crystal & system & functional & remark & length of the shortest titanium–silicon bond [Å] & longest Ti–Si bond length [Å] & Ti–Cl(ads) bond length [Å] \\
\hline
bare (001) surface of C54-TiSi$_{2}$ & surface Ti atom (bonded to 8 Si, and to Cl of the adsorbate; 0.1 Å above the adsorbate-free surface's top heavy atom; one of 3 alike) beside intact adsorbed BCl3, at a coverage of 0.64/nm² & r²SCAN+rVV10 & the thin slab distorts; the surface is metastable, as it has a lower form & 2.60 & 2.90 & 2.61 \\